First-principles data

Task: estimate the r2SCAN result for interstitially incorporated B in amorphous Ti35Al15N50 (inserted into the largest voids, then relaxed, average over sites) (remark: a learned potential made the glass).
Answer: Bader charge of B (at rest) 0.85 e, Bader volume of B (at rest) 7.3 Å³, magnetic moment of B (at rest) 0 μB and distance from B to its nearest atom (at rest) 1.55 Å